the Fe-Co-Ga compound FeCo6Ga5 (space group Cmmm) was studied in PBEsol, where its vL (polycrystal) equals 5.665 km/s, its speed of sound (shear waves, polycrystal) equals 2.740 km/s and its Debye temperature from elastic wave velocities equals 407.7 K. CuCrSnSe4 (space group Imma) was studied in r²SCAN, where its lattice parameter a equals 7.540 Å, its lattice constant b equals 7.667 Å, its unit cell dimension c equals 10.71 Å, its calculated density equals 5.905 g/cm³, its ⟨dNN⟩ equals 2.480 Å and its mean nearest-neighbour (NN) distance of copper for a coordination number of 4 equals 2.422 Å. In the lab, CuCrSnSe4 (cubic, Fd-3m) shows a density of 5.85 g/cm³ (experimental density). Within HSE06, the Mg_{Pt}⁰ defect in Mg-Pt-Ga compound MgPt2Ga (space group P4/mmm) (32-atom supercell) is found to have an average DOS within approximately ±0.4 eV of the Fermi level of 0.233 states/eV per atom. ordered Sc0.8Ga0.2N (space group Immm) was studied in PBEsol, where its bulk elastic modulus equals 213 GPa. The (10-10) surface of Mg2IrAl3 (space group P63/mmc) (9.1 Å film) was studied in PBEsol, where its work function equals 3.87 eV. The (11-20) surface of Ni-Cu compound Ni7Cu2 (space group P-31m) (4.3 Å thick film) was studied in LDA (remark: doubtful: it includes the strain energy of another functional's geometry), where its γ_surf equals 2.71 J/m^2. strontium bismuth oxide (SrBi2O4) (space group C2/m) was studied in rev-vdW-DF2, where its mean atomic volume equals 18.2 Å³ per atom. A (101) film of V-Pd-Cu compound VPd3Cu2 (t_film ≈ 13 Å, surface ∥ parent {301}_tet, Au replacing the outermost Cu) was studied in mBEEF, where its work function equals 4.79 eV. A neutral Cu vacancy (next to 1 Au, 1 Cu and 6 Sn) in CoAu2Cu3Sn6 (space group P3m1) (36-atom cell) was studied in HSE06, where its average DOS within approximately ±0.4 eV of the Fermi level equals 0.349 states/eV per atom. Within r²SCAN, the v_{Sn}⁰ defect in SnPbSSe (space group P21/m) (32-atom supercell) is found to have a theoretical largest spacing between adjacent energy levels near the Fermi level of 0.665 eV and a theoretical gap between the highest occupied and lowest unoccupied levels of 0.000 eV. Within HSE06, N substituting for B in Pt3B2 (space group R-3c) (1 in 16) is found to have an average DOS within approximately ±0.4 eV of the Fermi level of 0.174 states/eV per atom. Within HSE06, the Se_{Br} defect in InSb2O4Br (space group P4/mmm) (1 in every 4 substituted) (remark: doubtful: it includes the strain energy of another functional's geometry) is found to have a substitution energy E_sub of 2.23 eV. Within PET-OMat-S (machine-learned potential), the v_{Sb}⁰ defect (site 1 of 3) in ordered GaP0.5Sb0.5 (space group P1) (supercell size: 24 atoms, reference: pure elements) is found to have a ΔEf of 2.18 eV. The v_{Y}⁰ defect (next to 5 Au and 2 Pt) in Y-Pt-Au compound Y4PtAu3 (space group Pmm2) (32-atom supercell) was studied in GAM, where its average DOS within approximately ±0.4 eV of the Fermi level equals 0.718 states/eV per atom. the Ni-Rh-Pd compound Ni7RhPd2 (space group C2) was studied in r²SCAN, where its calculated density equals 10.14 g/cm³, its ⟨dNN⟩ equals 2.498 Å, its lattice parameter a equals 4.393 Å, its lattice constant b equals 12.95 Å, its unit cell dimension c equals 4.393 Å and its β angle of the conventional unit cell equals 107.8 °. Within PET-OMat-S (machine-learned potential), ordered In0.6Ga0.4Te (space group I4/mmm) is found to have a mean atomic volume of 29.3 Å³ per atom.